Simulation summary

When an In atom (bonded to 6 O; 3.59 Å from the defect) at interstitial H (charge -1; as H on metal; nearest metals Zn at 1.8 Å, In at 1.9 Å, Ga at 2.6 Å, Zn at 2.7 Å and Ga at 3.4 Å) in low-density amorphous InGaZnO4 (5.53 g/cm³) is calculated with r²SCAN (remark: such values missed their lab check, which had only other elements; a learned potential made the glass; usually not the lowest form at this charge), the ¹¹⁵In NQCC (C_Q) is -198 MHz and the asymmetry parameter η of the electric field gradient tensor is 0.43.
When an In atom (bonded to 7 O; to 6 O without the defect; 2.53 Å from the defect) at interstitial H (charge -1; as a hydroxyl; nearest metals Ga at 2.5 Å, Ga at 2.5 Å, Ga at 2.5 Å, In at 2.5 Å and Ga at 3.1 Å) in amorphous indium gallium oxide with an atomic In:Ga ratio of 1:1 is calculated with HSE06 on r²SCAN geometries (remark: such values missed their lab check, which had only other elements; a learned potential made the glass; metals trap two of the electrons, and in HSE06 such forms are almost never as stable as charge +1; includes a lasting rearrangement of the glass), the ¹¹⁵In NQCC (C_Q) is 334 MHz.
When an In atom (bonded to 5 O; 3.82 Å from the defect) at interstitial H (charge -1; as H on metal; nearest metals In at 1.8 Å, In at 2.0 Å, In at 2.8 Å, In at 3.2 Å and In at 3.3 Å) in In2O3 (amorphous) is calculated with LAK on r²SCAN geometries (remark: such values missed their lab check, which had only other elements; a learned potential made the glass; usually not the lowest form at this charge), the ¹¹⁵In NQCC (C_Q) is 338 MHz.
When an In atom (bonded to 4 O at 2.04 to 2.19 Å) in amorphous In-Ga-Zn oxide (In:Ga:Zn = 3:1:2) (defect-free, quenched sample 5) is calculated with r²SCAN (remark: such values missed their lab check, which had only other elements; a learned potential made the glass), the ¹¹⁵In NQCC (C_Q) is 292 MHz and the asymmetry parameter η of the electric field gradient tensor is 0.47.
When an In atom (neighbours O at 2.06, 2.16, 2.27 and 2.36 Å; H at 1.83 and 2.04 Å; nearest metal Zn at 3.38 Å; 1.83 Å from the defect) at an O vacancy holding two H (charge 0; as two H on metals; the missing O was bonded to 4 In; nearest metals In at 2.1 Å, In at 2.1 Å, In at 2.3 Å, In at 2.5 Å and In at 3.5 Å) in amorphous indium zinc oxide with an atomic In:Zn ratio of 1:1 is calculated with r²SCAN (remark: such values missed their lab check, which had only other elements; a learned potential made the glass; includes a lasting rearrangement of the glass), the ¹¹⁵In NQCC (C_Q) is -293 MHz and the asymmetry parameter η of the electric field gradient tensor is 0.58.
We ran HSE06 on r²SCAN geometries on an In atom (bonded to 5 O and 1 H; to 6 O without the defect; 2.23 Å from the defect) at an O vacancy holding one H (charge -1; as H on metal; the missing O was bonded to 3 In and 1 Zn; nearest metals In at 2.2 Å, In at 2.2 Å, Zn at 2.3 Å, In at 2.3 Å and Ga at 3.2 Å) in amorphous In-Ga-Zn oxide (In:Ga:Zn = 4:2:3) (remark: such values missed their lab check, which had only other elements; a learned potential made the glass; it may ionize in a larger cell; metals trap two of the electrons, and in HSE06 such forms are almost never as stable as charge +1) and found that its ¹¹⁵In NQCC (C_Q) is 277 MHz.
We ran HSE06 on r²SCAN geometries on an In atom (bonded to 5 O; 3.13 Å from the defect) at an O vacancy holding one H (charge -1; as H on metal; the missing O was bonded to 3 In and 1 Ga; nearest metals Ga at 1.7 Å, In at 2.4 Å, In at 2.6 Å, In at 2.9 Å and In at 3.4 Å) in amorphous InGaZnO_x (In/Ga/Zn molar ratio 3/1/1) (remark: such values missed their lab check, which had only other elements; a learned potential made the glass; it may ionize in a larger cell; metals trap two of the electrons, and in HSE06 such forms are almost never as stable as charge +1; includes a lasting rearrangement of the glass) and found that its ¹¹⁵In NQCC (C_Q) is 189 MHz.
We ran HSE06 on r²SCAN geometries on an In atom (bonded to 5 O; to 6 O without the defect; 2.36 Å from the defect) at an O vacancy (charge +2; the missing O was bonded to 3 In and 1 Zn; nearest metals In at 2.3 Å, In at 2.4 Å, In at 2.4 Å, Zn at 2.7 Å and Ga at 3.6 Å) in amorphous InGaZnO_x (In/Ga/Zn molar ratio 4/1/1) (remark: such values missed their lab check, which had only other elements; a learned potential made the glass; includes a lasting rearrangement of the glass) and found that its ¹¹⁵In NQCC (C_Q) is -298 MHz.
We ran r²SCAN on an In atom (bonded to 5 O; 2.52 Å from the defect) at interstitial H (charge -1; as a hydroxyl; nearest metals In at 2.4 Å, In at 2.5 Å, In at 2.6 Å, Ga at 2.9 Å and In at 2.9 Å) in amorphous indium gallium oxide with an atomic In:Ga ratio of 3:1 (remark: such values missed their lab check, which had only other elements; a learned potential made the glass; it may ionize in a larger cell; metals trap two of the electrons, and in HSE06 such forms are almost never as stable as charge +1) and found that its ¹¹⁵In NQCC (C_Q) is -114 MHz and its asymmetry parameter η of the electric field gradient tensor is 0.75.
When an In atom (bonded to 6 O; 3.53 Å from the defect) at interstitial H (charge +1; as a hydroxyl; nearest metals In at 2.5 Å, In at 2.6 Å, Zn at 2.8 Å, In at 3.1 Å and Ga at 3.3 Å) in amorphous In-Ga-Zn oxide (In:Ga:Zn = 10:1:1) is calculated with LAK on r²SCAN geometries (remark: such values missed their lab check, which had only other elements; a learned potential made the glass), the ¹¹⁵In NQCC (C_Q) is -224 MHz.
When an In atom (bonded to 5 O; 3.48 Å from the defect) at an O vacancy holding two H (charge 0; as two H on metals; the missing O was bonded to 1 In, 1 Ga and 2 Zn; nearest metals Zn at 2.0 Å, Zn at 2.0 Å, Ga at 2.5 Å, In at 2.8 Å and Zn at 3.1 Å) in amorphous InGaZnO_x (In/Ga/Zn molar ratio 2/1/2) is calculated with r²SCAN (remark: such values missed their lab check, which had only other elements; a learned potential made the glass; includes a lasting rearrangement of the glass), the ¹¹⁵In NQCC (C_Q) is 182 MHz and the asymmetry parameter η of the electric field gradient tensor is 0.80.